Simulation summary

DFT-LDA run on CaFe2P2, thin (101)-oriented layer, thickness t ≈ 7 Å (remark: doubtful) finished: electronic DOS in a window of about ±0.2 eV centered on the Fermi energy = 1.103 states/eV per atom
GGA-PBE run on Cd4Se5Zn in Cm, monoclinic finished: electron effective mass m* = 0.06 mₑ